| Compound | Space group | Case | Method | Ionization potential [eV] |
|---|---|---|---|---|
| AlVO$_{4}$ | I$\bar{4}$m2 | (100) surface plane, 5.5 Å film | GGA-PBE | 7.34 |
| SnPb2SeTe2 | P-3m1 | (10-10) surface, 7.7 Å film | GGA-PBEsol | 4.80 |
| In$_{2}$GaN$_{3}$ | Cmc2$_{1}$ | (100) surface plane, 5.2 Å film | GGA-PBE | 4.89 |
| chalcopyrite ZnSiAs$_{2}$ | - | (110) surface plane, 4.0 Å film | GGA-PBEsol | 5.53 |